Computed values

formula & space group & system & theory & remark & result \\
\hline
ScSb5Se6Te3 & - & sheet & AM05 & doubtful & conduction band minimum below the vacuum level 3.81 eV \\
SrYPb6 & Fm-3m & neutral antisite strontium on the yttrium sublattice (Sr(Y)), 32-atom simulation cell, with respect to the elemental phases & LAK & doubtful: it includes the strain energy of another functional's geometry & defect formation enthalpy ΔH_f -0.37 eV \\
InAl2NP2 & Imm2 & (100) facet, film thickness 9.4 Å & HSE & - & computed minimum vertical band gap 2.169 eV \\
Hf8Ti4OsRu3 & I4/mmm & - & SevenNet-l3i5 (machine-learned potential) & - & elastic-constant Debye temperature T_D 174.1 K \\
Co3Ni5Ge8 & Pm & antimony-on-germanium substitution (Sb(Ge)) (site 2 of 8), 1 out of 16 & r²SCAN & - & lattice constant a 7.934 Å; lattice parameter b 3.402 Å; lattice parameter c 7.935 Å; ⟨d⟩ from the doped site to its 8 NNs 2.606 Å; relative change in volume per atom 1.603 % \\
VCo3 & R-3m & (0001) surface, 19.9 Å film & r²SCAN & doubtful & magnetic moment per atom 0.52 μB/atom \\
BaSrTiS4 & I4mm & - & HSE & - & V/N 24.4 A^3/atom \\
Hf5Ru4Co & P4/mmm & (110) facet, film thickness 9.1 Å & GGA-PBEsol & - & electronic DOS in a window of about ±0.2 eV centered on the Fermi energy 0.542 states/eV per atom \\